formula  symmetry  theory  energy of mixing from Ga3Al2BAs6 and In3Al2BAs6 in the Cm structure [meV/atom]
In2GaAl2BAs6  Cm, #8  PBEsol  -12.79